Simulation summary

Q: What does LDA (VWN) give for rhombohedral Mn2S3 (manganese(III) sulfide) [R-3c, #167]?
A: The magnetic moment is 0.0 μB per atom.

Task: estimate the hybrid DFT (HSE06) result for cubic FeCr2Se4 [Fd-3m, #227].
Answer: magnetic moment 0.3 μB per atom

Task: estimate the LDA (VWN) result for CePd2Si2 [I4/mmm].
Answer: magnetic moment 0.0 μB per atom

Task: estimate the PBE+U result for EuInAl3 [Imma].
Answer: magnetic moment 0.0 μB per atom

Task: estimate the DFT (PBE) result for hexagonal close-packed nickel.
Answer: magnetic moment 0.6 μB per atom
Experimentally, Ni (fcc) has a saturation moment per atom of 0.62 μB (total moment, extrapolated to 0 K, spontaneous magnetisation).

Q: What does DFT (PBE) give for monoclinic Ag4PdCoSn2 [Pm, #6] (remark: doubtful: it relaxed to a cell whose proportions differ from the given one's by over 8%)?
A: The magnetic moment is 0.2 μB per atom.

Q: What does PBE+U give for trigonal Ba3Nb2VO9 [P-3m1, #164]?
A: The magnetic moment is 0.2 μB per atom.

Q: What does DFT (PBEsol) give for rhombohedral CoNi2TeO6 [R3, #146] (+4.5% shear strain between [11-20] and [0001])?
A: The magnetic moment is 0.3 μB per atom.

Task: estimate the DFT (PBEsol) result for cubic Fe2RuGa [Fm-3m, #225].
Answer: magnetic moment 1.3 μB per atom

Q: What does DFT (PBE) give for orthorhombic CaMgCrO4 [Fmm2, #42] (remark: not the ground state)?
A: The magnetic moment is 0.0 μB per atom.

Q: What does DFT (PBE) give for trigonal Co3Pd5Ni2 [P3m1, #156] (-1.5% uniaxial strain along [11-20])?
A: The magnetic moment is 0.8 μB per atom.

Task: estimate the rev-vdW-DF2 result for monoclinic MnSb2S4 (-1.5% biaxial strain in the (001) plane).
Answer: magnetic moment 0.7 μB per atom

Q: What does DFT (LDA) give for tetragonal Ba2RuTaO6 [P4/mmm, #123]?
A: The magnetic moment is 0.1 μB per atom.

Task: estimate the RPBE result for rhombohedral LaFeO3 (lanthanum ferrite) [R-3c, #167].
Answer: magnetic moment 0.6 μB per atom
In experiments on LaFeO3 (orthorhombic perovskite, Pnma), the saturation moment per atom is 0.0088 μB (single crystal, in a saturating field, weak ferromagnetic moment of canted antiferromagnet).

Task: estimate the DFT (LDA) result for cubic CsKCrF6 [F-43m, #216] (on the lattice of CsKMoF6).
Answer: magnetic moment 0.2 μB per atom

Task: estimate the DFT (PBE) result for monoclinic RuCoSn2 [P21, #4] (+0.5% biaxial strain in the (010) plane).
Answer: magnetic moment 0.3 μB per atom

Task: estimate the HSEsol result for monoclinic Hf2TiVN4 [P2/m, #10] (-2.4% biaxial strain in the (001) plane).
Answer: magnetic moment 0.0 μB per atom

Q: What does DFT (PBEsol) give for orthorhombic NbVO4 [Pmn21, #31]?
A: The magnetic moment is 0.3 μB per atom.

Task: estimate the DFT (PBE) result for Mn2AlC2 [Cmmm].
Answer: magnetic moment 0.2 μB per atom

Q: What does DFT (LDA) give for tetragonal MnFeCo6 [P4/mmm, #123] (-2.4% uniaxial strain along [110])?
A: The magnetic moment is 0.5 μB per atom.

Q: What does DFT (r2SCAN) give for monoclinic LuAg2FeO4 [C2/m, #12]?
A: The magnetic moment is 0.6 μB per atom.

Q: What does DFT (PBEsol) give for MgCd2CoO4 [Cm] (-3% uniaxial strain along [001])?
A: The magnetic moment is 0.0 μB per atom.

Task: estimate the PBE+U result for tetragonal NaSbMn2O6 [P4mm, #99].
Answer: magnetic moment 0.6 μB per atom

Q: What does DFT (PBE) give for NiAs-type MnSe [P63/mmc] (+0.5% uniaxial strain along [1-100])?
A: The magnetic moment is 0.0 μB per atom.